Calculated properties

| Crystal | Symmetry | Functional | Arithmetic mean of the Voigt and Reuss shear moduli [GPa] | Young's modulus (Voigt–Reuss–Hill average) [GPa] | Poisson's ratio (Voigt–Reuss–Hill average) | Longitudinal sound velocity vl (polycrystalline) [km s⁻¹] | Transverse elastic wave velocity in the polycrystal [km s⁻¹] | Debye temperature from elastic wave velocities [K] |
|---|---|---|---|---|---|---|---|---|
| La₃Y₂LuSb₃As₃ | No. 8 | MACE-MPA-0 (machine-learned potential) | 36.94 | 92.08 | 0.246 | 4.149 | 2.407 | 257.3 |